At the r2SCAN+rVV10 level, H2 adsorbed on a full inhibitor layer of octylphosphonic acid (bound by OctPO3H2 + OH* → PC8H18O3* + H2O; 0.7 per nm²) on methylated amorphous SiO2 (a model of SiOCH), with 2.8 Si-CH3 and 1.4 OH per nm² (1.45 nm² cell) (remark: this method missed its lab check on layers' densities and losses; one patch of a glass that a learned potential made; the slab may have a lower form) shows a molecular adsorption energy (negative if bound) of -0.10 eV. At the r2SCAN+rVV10 level, dichlorobis(cyclopentadienyl)hafnium adsorbed on a full inhibitor layer of (dimethylamino)trimethylsilane (bound by SiMe3(NMe2) → SiC5H14N* + ½ H2; 1.9 per nm²) on clean Ru(0001) (1.57 nm² cell) (remark: not checked against measurements) shows a molecular adsorption energy (negative if bound) of -0.57 eV.